With ωB97M-V//ωB97X-D3(BJ), we obtain for gaseous InMe2(iPr-amd) (name: (N,N'-diisopropylacetamidinato)dimethylindium) a N 2p share of the orbital emptied by vertical ionization of 87 %, a C 2p share of the orbital emptied by vertical ionization of 7 % and a root-mean-square radius of the orbital emptied by vertical ionization of 1.9 Å.